HSE06 at r2SCAN's lattice gives a complex of a C-for-O substitution and a Si-for-Al substitution in α-alumina [R-3c, no. 167] (charge +1, C1 symmetry, local vibrational mode: the only one, shared by the defect's C and Si) (remark: its lab check passed, but had no case like this) a harmonic wavenumber of 946 cm-1.

GGA-PBEsol predicts that the band of the antisymmetric Zr-O stretch of O bonded to Hf and three Zr (mixed with the Zr-O stretch of O bonded to Hf and two Zr; one mode per cell) at the reacting site after the step HfCl3* → HfCl2* + Cl* (earlier: HfCl4 dissociates at its bond to Cl) on bare m-ZrO2(-111) (in-plane cell area of 1.3 nm²) (remark: such values missed their lab check in r2SCAN+rVV10; the product may have lower forms; less sure, as it couples to atoms that were held) has a harmonic wavenumber of 524 cm-1.

HSE06 at r2SCAN's lattice predicts that a complex of an In-for-Zn substitution and a N-for-Se substitution in ZnSe (zinc selenide) (charge 0, C3v symmetry, local vibrational mode: the 2nd highest of 2, 2-fold degenerate) has a harmonic wavenumber (64-site cell, one k-point) of 525 cm-1.

r2SCAN+rVV10 gives the band of the symmetric N-C stretch of CH3 bonded to N (2 modes per cell) at the reacting site before the step N-Hf(NH2)(NMe2)2* + NH3 → N-Hf(NH2)2(NMe2)* + HNMe2 (earlier: Hf(NMe2)4 binds at N-H and loses NMe2 as HNMe2, then NH3 replaces the grafted group's NMe2 with NH2, releasing HNMe2) on β-Si3N4(0001) surface terminated with 6.0 NH2 and 6.0 NH per nm² (in-plane cell area of 1.5 nm²) (remark: such values missed their lab check in r2SCAN+rVV10) a harmonic wavenumber (intensity-weighted mean) of 982 cm-1 and a harmonic wavenumber with D in place of H of 840 cm-1.

HSE06 at r2SCAN's lattice predicts that a complex of a C-for-As substitution and a Si-for-Al substitution in AlAs (aluminum arsenide) (charge 0, C3v symmetry, local vibrational mode: the 3rd highest of 5 found about its light atoms, mostly of atoms other than the defect's Si and C, 2-fold degenerate, in a phonon gap) (remark: its lab check passed, but had no case like this; further local modes may be missing) has a harmonic wavenumber (64-site cell, one k-point) of 292 cm-1.

r²SCAN predicts that a complex of a N-for-O substitution and an Y vacancy defect in cubic yttrium oxide (charge +2, C1 symmetry, local vibrational mode: the 3rd highest of 3) (remark: its lab check passed, but had no case like this) has a harmonic wavenumber of 807 cm-1 and a harmonic wavenumber (¹⁵N in place of ¹⁴N at the defect's N) of 802 cm-1.

GGA-PBEsol predicts that the band of the skeletal bend at O bonded to Al, C and Ru (mixed with the rock of CH3 bonded to C; the higher in wavenumber of 2 such; one mode per cell) at the reacting site after the step AlMe2(OiPr) → AlMe(OiPr)* + Me* on bare ruthenium (0001) substrate (in-plane cell area of 1.0 nm²) (remark: such values missed their lab check in r2SCAN+rVV10; the product may have lower forms) has a harmonic wavenumber of 528 cm-1.

r²SCAN gives a complex of a C-for-O substitution and a C-for-O substitution in ferroelectric orthorhombic hafnium oxide (charge +4, at a 4-fold site of O, C1 symmetry, local vibrational mode: the 3rd highest of 4) (remark: its lab check passed, but had no case like this) a harmonic wavenumber of 951 cm-1 and a harmonic wavenumber (¹³C in place of ¹²C at both of the defect's C) of 935 cm-1.

rev-vdW-DF2 predicts that the band of the umbrella of CH3 bonded to three Mo (mixed with the antisymmetric deformation of CH3 bonded to three Mo; one mode per cell) at the reacting site after the step OMe* → O* + CH3* (earlier: OMe is adsorbed alone) on bare molybdenum (110) substrate (in-plane cell area of 1.1 nm²) (remark: such values missed their lab check in r2SCAN+rVV10; the product may have lower forms) has a harmonic wavenumber of 1261 cm-1.

rev-vdW-DF2 gives the band of the symmetric Mo-Cl stretch of Cl bonded to Mo (one mode per cell) at the reacting site after the step O-H* + O-MoOCl3* → (O)2MoOCl2* + HCl (earlier: MoOCl4 binds at O-H and loses Cl as HCl) on a-SiO2 (4.1 OH/nm²) (in-plane cell area of 1.5 nm²) (remark: such values missed their lab check in r2SCAN+rVV10; one small patch, and a learned potential made the glass; the product may have lower forms; less sure, as it couples to atoms that were held) a harmonic wavenumber of 384 cm-1.

HSE06 at r2SCAN's lattice gives a complex of a Be-for-Ga substitution and a S-for-As substitution in CuAu-type InGaAs2 (In and Ga in alternate (001) planes (the real alloy is mostly random), charge 0, Cs symmetry, local vibrational mode: the 3rd highest of 3) a harmonic wavenumber (64-site cell, one k-point) of 341 cm-1.

r²SCAN predicts that C on As's site next to C on As's site in cubic BAs [F-43m] (charge 0, Cs symmetry, local vibrational mode: the 3rd highest of 12 found about its light atoms) (remark: the structure may be metastable in r2SCAN; a nearby empty level may soften the modes too much; further local modes may be missing) has a harmonic wavenumber of 877 cm-1, a harmonic wavenumber (64-site cell, one k-point) of 894 cm-1 and a harmonic wavenumber (¹³C in place of ¹²C at both of the defect's C) of 857 cm-1.

r2SCAN+rVV10 predicts that a gain peak (mostly the O-H stretch of hydrogen-bonded OH bonded to two Zn) in the infrared difference spectrum (after less before, reacting groups only, field normal to the surface, 20 cm-1 line width) of the step O-MoO2Cl* + H2O → O-MoO2(OH)* + HCl (earlier: MoO2Cl2 binds at O-H and loses Cl as HCl) on a-InGaZnO4 (6.9 OH/nm²) (in-plane cell area of 1.2 nm²) (remark: such values missed their lab check in r2SCAN+rVV10; one small patch, and a learned potential made the glass; the product may have lower forms) has a harmonic wavenumber of 3743 cm-1.

RPBE at r2SCAN's lattice predicts that a complex of a B-for-Al substitution and a Ca-for-Al substitution in AlN (aluminum nitride) (charge -1, Cs symmetry, local vibrational mode: the highest of 3, mainly a stretch of N-B) has a harmonic wavenumber of 1093 cm-1.

GGA-PBEsol gives the band of the symmetric Cu-N stretch of N bonded to two C and two Cu (mixed with the motion of the slab's own bonds; one mode per cell) at the reacting site after the step SiMe3(NMe2) → SiMe3* + NMe2* on bare copper (100) substrate (in-plane cell area of 1.0 nm²) (remark: such values missed their lab check in r2SCAN+rVV10; the product may have lower forms) a harmonic wavenumber of 299 cm-1.

GGA-PBEsol gives the band of the Si-Cl stretch of Cl bonded to Si (one mode per cell) at the reacting site before the step Cl* + H* → HCl(g) (with one atom from each of two neighbouring top atoms that aren't dimerised (SiH-Cl and SiH-H); each site atom also has an outer H) on otherwise H-terminated Si(001)-2×1 (in-plane cell area of 2.4 nm²) a harmonic wavenumber of 521 cm-1.